DFT results

Calculations on a bismuth substitutional (BiSi) in c-silicon (charge 0, spin 1/2, about Td symmetry, nucleus: Si with 4 Si at 2.35 to 2.36 Å, 5.78 Å from the atom with the most spin, mean of 12 alike) with HSE (remark: the cell is far too small for this state) yield an atomic spin population (Voronoi partitioning) of 0.004 electrons and an atomic s spin population ρ_s (PAW sphere) of 0.002 electrons.

With HSE, we obtain for a germanium substitutional on silicon complexed with antisite silicon on the nitrogen sublattice (GeSi–SiN) in β-silicon nitride (charge +2, spin 1/2, on the N site with 3 Si at a mean 1.74 Å, about Cs symmetry, nucleus: Si with 4 N at 1.73 to 1.74 Å, 4.81 Å from the atom with the most spin, mean of 2 alike) an atomic spin population (Voronoi partitioning) of 0.008 electrons, an atomic s spin population ρ_s (PAW sphere) of 0.002 electrons, a p-orbital spin population in the atom's PAW sphere of 0.003 electrons and a d-orbital spin population in the atom's PAW sphere of 0.001 electrons.